Calculated properties

## reduced-density amorphous InGaZnO4 (ρ = 5.53 g cm⁻³), O atom (bonded to 2 Ga and 1 Zn; to 1 Ga and 3 Zn without the defect; 2.73 Å from the defect) at interstitial H (charge -1; as H on metal; nearest metals Ga at 1.5 Å, Ga at 2.5 Å, Ga at 2.6 Å, Zn at 3.2 Å and Ga at 3.4 Å)
r2SCAN results
remark: not checked against measurements; a learned potential made the glass; usually not the lowest form at this charge; includes a lasting rearrangement of the glass; without the cell's charged background, about 0.2 eV higher per unit of positive charge; with the core hole its sign may differ
initial-state O 1s core-level binding energy shift relative to the O average in the defect-free film: 0.11 eV
initial-state O 1s core-level shift (CLS) from the same atom's binding energy in the pristine structure: 0.06 eV